[HSE06] InGaZnO4 in P2/m, W on In's site next to Zn on Ga's site, Ga and Zn ordered in rows, charge +1, spin 1/2, on the In site with 6 O at a mean 2.19 Å, about C1 symmetry: net spin on all the Ga atoms = 0.01 electrons, net spin on all the In atoms = 0.03 electrons, net spin on all the O atoms = 0.19 electrons, net spin on all the W atoms = 0.77 electrons, net spin on all the Zn atoms = 0.01 electrons
[DD-PBE0 on HSE06 geometries] hexagonal GaN, S_N–V_Ga complex, -1 charge state, S = 1/2, symmetry close to C1: net spin on all the Ga atoms = 0.00 electrons, net spin on all the N atoms = 0.98 electrons, net spin on all the S atoms = 0.03 electrons
[r2SCAN on HSE06 geometries] β-Ga2O3 in C2/m, Mg_Ga–Mg_Ga complex, charge 0, spin 1, on the Ga site with 4 O at a mean 1.84 Å and the Ga site with 6 O at a mean 2.00 Å, about C1 symmetry: net spin on all the Ga atoms = -0.04 electrons, net spin on all the Mg atoms = -0.01 electrons, net spin on all the O atoms = 2.05 electrons
[PBEsol on HSE06 geometries] quartz (O2Si) in P3221, Ga_Si–K_i complex, +1 charge state, S = 1/2, symmetry close to C1 (remark: HSE06, which gave the structure, may spread the hole too far): net spin on all the Ga atoms = -0.01 electrons, net spin on all the K atoms = 0.00 electrons, net spin on all the O atoms = 1.01 electrons, net spin on all the Si atoms = -0.01 electrons
[DD-PBE0 on HSE06 geometries] 3C-GaP, Mg_Ga–H_i complex, net charge -1, electron spin 1/2, roughly Cs local symmetry (remark: this charge is never the stable one): net spin on all the Ga atoms = 0.37 electrons, net spin on all the H atoms = 0.20 electrons, net spin on all the Mg atoms = 0.03 electrons, net spin on all the P atoms = 0.40 electrons